Simulation summary

ordered SrRhGe0.5Si0.5 (P4mm) ((001) in-plane biaxial strain of -3%) was studied in PBEsol, where its volume per atom equals 23.4 Å³/atom.